Calculated properties

free-standing (010) slab of monoclinic (P21/c) ZrO₂ with 2 cation layers, pristine surface by r2SCAN+rVV10 (remark: not checked against measurements; it may have no barrier to the lower form; only metastable) => σ_surf along the 5.13 Å cell vector (tension-positive convention) 0.62 N/m, surface stress perpendicular to the 5.13 Å cell edge (tensile positive) 0.74 N/m, absolute shear surface stress along the 5.13 Å lattice vector 1.22 N/m